Task: estimate the r²SCAN result for Mg6Rh5In (space group Immm).
Answer: CIE L* 84, color coordinate a* -2, b* (CIELAB color) 9 and chroma (C*_ab) 9

Q: What does r²SCAN give for W2Ir9Pt (space group P4/mmm)?
A: The CIE L* is 86, the color coordinate a* is -1, the b* (CIELAB color) is 2 and the chroma (C*_ab) is 2.

Task: estimate the r²SCAN result for Sc5Pd2Al4 (space group Pbam).
Answer: CIE L* 80, color coordinate a* -2, b* (CIELAB color) 3 and chroma (C*_ab) 3

Task: estimate the r²SCAN result for Nb4Rh (space group Fmmm).
Answer: CIE L* 82, color coordinate a* 3, b* (CIELAB color) 4 and chroma (C*_ab) 5

Q: What does r²SCAN give for MgRh2Bi (space group P4/mmm)?
A: The CIE L* is 79, the color coordinate a* is -3, the b* (CIELAB color) is 0.00 and the chroma (C*_ab) is 3.

Q: What does r²SCAN give for CaRh4B (space group P6/mmm)?
A: The CIE L* is 82, the color coordinate a* is 2, the b* (CIELAB color) is 0.00 and the chroma (C*_ab) is 2.

Task: estimate the r²SCAN result for Sr2Pd3AuAl4 (space group P-4m2).
Answer: CIE L* 88, color coordinate a* -2, b* (CIELAB color) 7 and chroma (C*_ab) 7

Q: What does r²SCAN give for CaLaRu2Si4 (space group Pm)?
A: The CIE L* is 71, the color coordinate a* is 0.00, the b* (CIELAB color) is 0.00 and the chroma (C*_ab) is 0.00.

Task: estimate the r²SCAN result for Sr2PdAgN (space group P4/mmm).
Answer: CIE L* 71, color coordinate a* -1, b* (CIELAB color) -3 and chroma (C*_ab) 3

Q: What does r²SCAN give for TaNb9 (space group P4/mmm)?
A: The CIE L* is 77, the color coordinate a* is 2, the b* (CIELAB color) is -3 and the chroma (C*_ab) is 4.

Task: estimate the r²SCAN result for Rh2PdGe2 (space group P4/mbm).
Answer: CIE L* 71, color coordinate a* 4, b* (CIELAB color) 4 and chroma (C*_ab) 6

Q: What does r²SCAN give for YScNiCu (space group Amm2)?
A: The CIE L* is 78, the color coordinate a* is 1, the b* (CIELAB color) is 5 and the chroma (C*_ab) is 5.